{"formula": "a-InGaZnO4 at a low density of 4.75 g/cm³", "case": "O atom (bonded to 1 In, 1 Ga and 1 Zn at 1.87 to 2.09 Å), defect-free, quenched sample 2", "xc": "r2SCAN with semicore states", "remark": "such values missed their lab check; a learned potential made the glass", "quadrupole coupling C_Q of ¹⁷O [MHz]": 5.13}